Simulation summary

YCrMnSi₂ (No. 119)
functional: r2SCAN + SOC
Y orbital magnetic moment (spin quantization axis along c): -0.001 μB
Cr orbital magnetic moment (spin quantization axis along c): -0.011 μB
Mn orbital magnetic moment (spin quantization axis along c): 0.013 μB
orbital moment of Y for a-axis magnetisation: -0.003 μB
orbital moment of Cr for a-axis magnetisation: -0.013 μB
orbital moment of Mn for a-axis magnetisation: 0.013 μB

HfZr₃Fe₈ (No. 160)
functional: r2SCAN + SOC
orbital moment of Hf for a-axis magnetisation: -0.037 μB

FeNi14Ge (Amm2)
functional: r2SCAN + SOC
μ_orb of Fe (spins ∥ b): 0.055 μB
Fe orbital magnetic moment (spin quantization axis along c): 0.052 μB

YV₂Pd₉ (No. 123)
functional: r2SCAN + SOC
V orbital magnetic moment (spin quantization axis along c): -0.002 μB
orbital moment of V for a-axis magnetisation: 0.004 μB

Hf₂VMn₃ (No. 166)
functional: r2SCAN + SOC
Hf orbital magnetic moment (spin quantization axis along c): -0.042 μB
V orbital magnetic moment (spin quantization axis along c): -0.096 μB
Mn orbital magnetic moment (spin quantization axis along c): -0.003 μB
orbital moment of Hf for a-axis magnetisation: -0.060 μB
orbital moment of Mn for a-axis magnetisation: 0.003 μB

LaCoRhSn₂ (No. 129)
functional: r2SCAN + SOC
orbital magnetic moment of cobalt with spins along [1 1̄ 0]: 0.104 μB

ScZrMnSi₂ (No. 12)
functional: r2SCAN + SOC
μ_orb of Mn (spins ∥ b): 0.014 μB
local orbital moment on Zr with [0.49 0 1] as the spin quantisation axis: -0.005 μB
local orbital moment on Mn with [0.49 0 1] as the spin quantisation axis: 0.012 μB

BaRhIrCu (No. 160)
functional: r2SCAN + SOC
Ba orbital magnetic moment (spin quantization axis along c): 0.000 μB
Rh orbital magnetic moment (spin quantization axis along c): 0.046 μB
Ir orbital magnetic moment (spin quantization axis along c): 0.079 μB
orbital moment of Ba for a-axis magnetisation: -0.003 μB

VCoAl (No. 63)
functional: r2SCAN + SOC
orbital moment of Co for a-axis magnetisation: 0.026 μB
Co orbital magnetic moment (spin quantization axis along c): 0.028 μB

FeCoAs (No. 189)
functional: r2SCAN + SOC
Fe orbital magnetic moment (spin quantization axis along c): 0.050 μB
orbital moment of Fe for a-axis magnetisation: 0.055 μB

Ti3FePd2Al3 (P-62m)
functional: r2SCAN + SOC
Fe orbital magnetic moment (spin quantization axis along c): 0.014 μB
orbital moment of Fe for a-axis magnetisation: 0.019 μB

Mn₂Co₂IrPtGa₂ (No. 115)
functional: r2SCAN + SOC
Mn orbital magnetic moment (spin quantization axis along c): 0.042 μB
Ir orbital magnetic moment (spin quantization axis along c): -0.058 μB
Pt orbital magnetic moment (spin quantization axis along c): 0.013 μB
orbital moment of Mn for a-axis magnetisation: 0.044 μB
orbital moment of Ir for a-axis magnetisation: -0.076 μB
orbital moment of Pt for a-axis magnetisation: 0.014 μB

NbFeNiRu (No. 47)
functional: r2SCAN + SOC
μ_orb of Fe (spins ∥ b): 0.061 μB
μ_orb of Ru (spins ∥ b): 0.014 μB

Ni₈RhPt₂ (No. 12)
functional: r2SCAN + SOC
local orbital moment on Rh with [0.49 0 1] as the spin quantisation axis: 0.056 μB
local orbital moment on Pt with [0.49 0 1] as the spin quantisation axis: 0.097 μB
local orbital moment on Rh with [−0.37 0 1] as the spin quantisation axis: 0.063 μB
local orbital moment on Pt with [−0.37 0 1] as the spin quantisation axis: 0.106 μB

RbTl₂VCl₅ (No. 71)
functional: r2SCAN + SOC
orbital magnetic moment of vanadium with spins along [104]: -0.026 μB
local orbital moment on V with [1 0 −0.03] as the spin quantisation axis: -0.028 μB

CrPS₄ (No. 12)
functional: r2SCAN + SOC
μ_orb of Cr (spins ∥ b): -0.015 μB
local orbital moment on Cr with [0.79 0 1] as the spin quantisation axis: -0.015 μB

Sc₂Co₂Ga₃ (No. 12)
functional: r2SCAN + SOC
local orbital moment on Sc with [0.09 0 1] as the spin quantisation axis: -0.005 μB
local orbital moment on Co with [0.09 0 1] as the spin quantisation axis: 0.029 μB
local orbital moment on Sc with [1 0 0.40] as the spin quantisation axis: 0.002 μB
local orbital moment on Co with [1 0 0.40] as the spin quantisation axis: 0.030 μB

LaCoRh₂B (No. 123)
functional: r2SCAN + SOC
orbital moment of B for a-axis magnetisation: -0.002 μB

TaV₄Fe₅ (No. 123)
functional: r2SCAN + SOC
orbital moment of Ta for a-axis magnetisation: 0.008 μB

MnFeB3 (Cmcm)
functional: r2SCAN + SOC
Mn orbital magnetic moment (spin quantization axis along c): 0.005 μB
Fe orbital magnetic moment (spin quantization axis along c): 0.040 μB
local orbital moment on Mn with [1 0.71 0] as the spin quantisation axis: 0.001 μB
local orbital moment on Fe with [1 0.71 0] as the spin quantisation axis: 0.033 μB

ScZrFeNi (No. 99)
functional: r2SCAN + SOC
orbital moment of Fe for a-axis magnetisation: 0.030 μB

Ca2MnNi4Ge3 (P-4m2)
functional: r2SCAN + SOC
Mn orbital magnetic moment (spin quantization axis along c): 0.015 μB
orbital moment of Mn for a-axis magnetisation: 0.015 μB

Mn₂CoInC (No. 123)
functional: r2SCAN + SOC
orbital moment of C for a-axis magnetisation: -0.001 μB

Fe2Ni5Si (Pbam)
functional: r2SCAN + SOC
Fe orbital magnetic moment (spin quantization axis along c): 0.060 μB
Si orbital magnetic moment (spin quantization axis along c): -0.002 μB
μ_orb of Fe (spins ∥ b): 0.061 μB
μ_orb of Si (spins ∥ b): -0.002 μB